Crystal & Case & Method & Remark & Kinetic energy of the atoms remaining in or on the target in the last MD frame (700 fs) [eV] & Potential energy change at the end of the simulation (700 fs) [eV] & Energy lost to the surrounding solid (modeled as damping) by the end of the simulation at 700 fs [eV] \\
\hline
bare W(110) slab & one impact of a neutral 75 eV Ar atom, at normal incidence, lateral offsets 0.87 Å from W at the top and 0.84 Å from W 2.1 Å down from the top, surface at 0 K & r2SCAN molecular dynamics & one trajectory, not a mean & 6.33 & 10.76 & 32.91 \\